First-principles data

According to r²SCAN with HSE06 band edges, Re incorporated on the Al sublattice (Re_{Al}) in alpha-alumina (chemical potentials referenced to the elemental phases) (remark: not checked against measurements) has a formation energy with Fermi level in mid gap of 7.27 eV and a most stable charge with Fermi level in mid gap of 1 e.
According to rev-vdW-DF2 with HSE06 band edges, W incorporated on the In sublattice (W_{In}) in wurtzite indium nitride (chemical potentials referenced to the elemental phases) (remark: an unsure finite-size correction; not checked against measurements) has a formation energy with Fermi level in mid gap of -3.51 eV and a most stable charge with Fermi level in mid gap of 3 e.